{"compound": "hydroxylated monoclinic HfO2(-111), with 2.3 terminal OH and 2.3 bridging OH per nm²", "system": "C atom (bonded to 2 H, C and Ru) of intact adsorbed (2,4-dimethylpentadienyl)(ethylcyclopentadienyl)ruthenium, coverage 0.76 per nm²", "method": "r2SCAN on r2SCAN+rVV10 geometries", "Bader charge of C (ground state) [e]": -0.13, "Bader charge of C (with the core hole, counting its charge) [e]": -1.20, "adsorbate's gain of Bader electrons with the core hole (which overstates the charge transfer)": 0.09}
{"compound": "α-cristobalite SiO2 (101) with silanol number αOH = 4.9 nm⁻² (single silanols)", "system": "C atom (in C8H21HfN2O2; bonded to 3 H and C; one of 2 alike) of the adsorbed product of the step O-Hf(NEtMe)3* + glycol → O-Hf(NEtMe)2(OCH2CH2OH)* + HNEtMe (earlier: Hf(NEtMe)4 binds at O-H and loses NEtMe as HNEtMe), adsorbate coverage of 0.61 per nm²", "method": "r2SCAN on r2SCAN+rVV10 geometries", "remark": "the product may have lower forms", "Bader charge of C (ground state) [e]": 0.03, "Bader charge of C (with the core hole, counting its charge) [e]": -1.06, "adsorbate's gain of Bader electrons with the core hole (which overstates the charge transfer)": 0.05, "range of the initial-state C 1s shifts over the like atoms (highest less lowest) [eV]": 0.30}